Calculated properties

formula	space group	method	formation energy [eV/atom]
HfPdH	P4/nmm	r²SCAN	-0.7